Experimentally, unstrained CoFe (Pm-3m) has a saturation moment per atom of 2.4 μB (nearly complete atomic order). We ran WC on CoFe in Pm-3m, cubic (+3% axial strain in the [111] direction) and found that its net spin moment is 2.26 Bohr magnetons per atom.
When HgTe (zincblende, F-43m) at ambient pressure is measured, the density is 8.2 g/cm³. We ran r2SCAN on cinnabar HgTe (external pressure of 0.5 GPa) and found that its a-axis lattice constant is 4.616 Å, its lattice parameter c is 10.34 Å, its mass density is 8.574 g/cm³, its average nearest-neighbor distance is 2.724 Å, its shortest Hg nearest-neighbour distance is 2.724 Å and its longest Hg–neighbour distance in the first coordination sphere is 2.724 Å.
When InS in C2/m (+1% biaxial strain in the (001) plane) is calculated with PBE+D3(BJ), the hole eff. mass (directional harmonic avg.) is 0.300 m_e, the strain-induced change in total energy is 1.221 meV per atom and the average in-plane normal stress (+ tensile, − compressive) is 0.875 GPa.
When SbSe3 in P4/mmm is calculated with r2SCAN (remark: doubtful), the mean magnitude of the group velocity on the Fermi surface is 10.76 10⁵ m/s.